AlBN2 [R3m], (11-20) surface, 8.5 Å film by HSE06@PBE => electron affinity (EA) 2.12 eV